Hf9Si8N16 (P-31m, no. 162) by DFT (r2SCAN) => E_f -1.40 eV/atom
Na2LiBiO4 (P2/c, no. 13) by r2SCAN+rVV10 => E_f -1.62 eV/atom
CrVN2 (P63/mmc) by DFT (r2SCAN) => E_f -1.04 eV/atom
Cs6Li5AlAs2Te2Se2 (Ibam, no. 72) by r2SCAN+rVV10 => E_f -1.14 eV/atom
KNi2AlO6 (R-3, no. 148) by r2SCAN+U => E_f -1.68 eV/atom
La2Pa2TiN5 (Immm, no. 71) by DFT (r2SCAN) => E_f -1.60 eV/atom
Cs2MgI4 (I4/mmm, no. 139) by r2SCAN+rVV10 => E_f -1.54 eV/atom
NaMg6AlGe3O13(OH)F (P-1, no. 2) by DFT (r2SCAN) => E_f -2.54 eV/atom
NaNb6Ge6Sb6 (P4/nmm, no. 129) by DFT (r2SCAN) => E_f -0.35 eV/atom
Cs8Zn8Mo12O47(O2) (P1, no. 1) by DFT (r2SCAN) => E_f -2.07 eV/atom
Ca6Cu16Al7 (Fm-3m) by DFT (r2SCAN) => E_f -0.24 eV/atom
LiMgGa3SiTe2Se6 (P1) by r2SCAN+rVV10 => E_f -0.76 eV/atom
Ba24Ca47Si3P46 (P31m, no. 157) by LAK => E_f -1.26 eV/atom
Ta11Ru6Hg2 (Cmmm, no. 65) by DFT (r2SCAN) => E_f -0.28 eV/atom
KYCd2S4 (R3m, no. 160) by r2SCAN+rVV10 => E_f -1.48 eV/atom
Be15Al4O21 (P31m, no. 157) by DFT (r2SCAN) => E_f -3.01 eV/atom
CsBiTe2 (C2/c, no. 15) by r2SCAN+rVV10 => E_f -0.65 eV/atom
Ca7Ti6Al5 (P-4m2, no. 115) by DFT (r2SCAN) => E_f -0.20 eV/atom
GdGe26Si26N (R3m) by DFT (r2SCAN) => E_f 0.03 eV/atom
BeAl4SbAs3Te (Cm, no. 8) by DFT (r2SCAN) => E_f -0.49 eV/atom
CdGa2SiAs4 (I-42m) by r2SCAN+rVV10 => E_f -0.30 eV/atom
Sr8O7 (P4/mmm) by r2SCAN+rVV10 => E_f -2.78 eV/atom
PbCoMnF6 (R3, no. 146) by hybrid DFT (HSE06) => E_f -2.56 eV/atom
RbTaI2Br4 (Ama2, no. 40) by r2SCAN+rVV10 => E_f -1.14 eV/atom
Ni2VSn (I4/mmm, no. 139) by DFT (r2SCAN) => E_f -0.08 eV/atom
LiMg2GaTe4 (I-42m, no. 121) by r2SCAN+rVV10 => E_f -0.86 eV/atom
V7Te (Im-3m, no. 229) by DFT (r2SCAN) => E_f -0.02 eV/atom
ScPt7 (Fm-3m, no. 225) by DFT (r2SCAN) => E_f -0.55 eV/atom
Ca5Ni4V6O24 (I4122) by r2SCAN+U+rVV10 => E_f -2.54 eV/atom
InGaSe2 (P63mc, no. 186) by r2SCAN+rVV10 => E_f -0.64 eV/atom
K4(HNO3)3(NO3)4 (R3, no. 146), spin polarization neglected by r2SCAN+rVV10 => E_f -0.82 eV/atom
Li3Eu3Te2O12 garnet by DFT (r2SCAN) => E_f -2.30 eV/atom